| compound | system | method | remark | result |
|---|---|---|---|---|
| polar orthorhombic (Pca21) HfO2 with Mg on 3.12% of the cation sites and compensating vacancies on 1.56% of the O sites | (111) film at +1% biaxial strain, one quasi-random Hf31MgO63 cell | r2SCAN+rVV10 | - | effective coordination number of magnesium 5.5; mean bond length at Mg sites 2.115 angstrom; effective coordination number of hafnium 6.7; mean bond length at Hf sites 2.134 angstrom; effective coordination number of oxygen 3.4; mean bond length at O sites 2.133 angstrom |
| polar orthorhombic (Pca21) ZrO2 with Mg on 3.12% of the cation sites and compensating vacancies on 1.56% of the O sites | (001) film at -3% biaxial strain, one quasi-random Zr31MgO63 cell | r2SCAN+rVV10 | - | effective coordination number of magnesium 5.6; mean bond length at Mg sites 2.084 angstrom; effective coordination number of zirconium 6.7; mean bond length at Zr sites 2.120 angstrom; effective coordination number of oxygen 3.4; mean bond length at O sites 2.117 angstrom |
| P42/nmc-phase HfO2 whose cation sites are 6.25% Mg and whose O sites are 3.12% vacant, the vacancies compensating the dopant | stress-free, one quasi-random Hf30Mg2O62 cell | r2SCAN+rVV10 | the tetragonal cell is distorted, and is tetragonal only on average | effective coordination number of magnesium 5.0; mean bond length at Mg sites 2.049 angstrom; effective coordination number of hafnium 6.7; mean bond length at Hf sites 2.132 angstrom; effective coordination number of oxygen 3.4; mean bond length at O sites 2.129 angstrom |
| rutile-type TiO2 with 1 Mg on the Ti sublattice and 2 F on the O sublattice per 8-formula-unit cell | lowest arrangement found, stress-free, space group C2/m | r2SCAN+rVV10 | not checked against measurements | Mg effective coordination number 6; largest deviation of Mg from its ideal lattice site 0.00 angstrom; largest deviation of O from its ideal lattice site 0.08 angstrom; largest deviation of F from its ideal lattice site 0.06 angstrom |
| polar orthorhombic (Pca21) Hf0.5Zr0.5O2 with Mg on 3.12% of the cation sites and compensating vacancies on 1.56% of the O sites | clamped to the polar phase's (111) plane at +2% biaxial strain, in its own lowest orientation, one quasi-random Zr16Hf15MgO63 cell | r2SCAN+rVV10 | - | effective coordination number of magnesium 5.3; mean bond length at Mg sites 2.119 angstrom; effective coordination number of hafnium 6.6; mean bond length at Hf sites 2.138 angstrom; effective coordination number of zirconium 6.5; mean bond length at Zr sites 2.151 angstrom |
| Mg:HfO2 in the non-polar Pbcn phase, with Mg on 3.12% of cation sites and compensating V_O on 1.56% of O sites | stress-free, one quasi-random Hf31MgO63 cell | r2SCAN+rVV10 | - | effective coordination number of magnesium 4.9; mean bond length at Mg sites 2.034 angstrom; effective coordination number of hafnium 5.8; mean bond length at Hf sites 2.077 angstrom; effective coordination number of oxygen 2.9; mean bond length at O sites 2.077 angstrom |
| polar orthorhombic (Pca21) Hf0.5Zr0.5O2 with Mg on 3.12% of the cation sites and compensating vacancies on 1.56% of the O sites | stress-free, one quasi-random Zr16Hf15MgO63 cell | r2SCAN+rVV10 | - | effective coordination number of magnesium 5.5; mean bond length at Mg sites 2.104 angstrom; effective coordination number of hafnium 6.7; mean bond length at Hf sites 2.128 angstrom; effective coordination number of zirconium 6.7; mean bond length at Zr sites 2.143 angstrom |
| w-AlN with 25% of the cation sites occupied by Mg and 25% by Zr (dopants filling adjacent c-planes in sequence) | stress-free, Al24Mg12Zr12N48 cell | r2SCAN+rVV10 | - | effective coordination number of magnesium 3.9; mean bond length at Mg sites 2.043 angstrom; effective coordination number of zirconium 3.9; mean bond length at Zr sites 2.037 angstrom; effective coordination number of aluminum 3.9; mean bond length at Al sites 1.935 angstrom |